Simulation summary

an O vacancy with added NH near the interface of amorphous HfO2 on amorphous In2O3, 2.0 Å into the amorphous HfO2 from interface 1 by HISS (remark: one site in one model; a metastable level in HSE06; the passivant doesn't stay bonded at the defect; includes a wider rearrangement of the stack; the same calculation in HSE06 missed its lab check) -> ε(+4/+3) − E<sub>VBM</sub>, a-In<sub>2</sub>O<sub>3</sub> 2.63 eV, ε(+3/+2) − E<sub>VBM</sub>, a-In<sub>2</sub>O<sub>3</sub> 2.15 eV, ε(+2/+1) − E<sub>VBM</sub>, a-In<sub>2</sub>O<sub>3</sub> 2.75 eV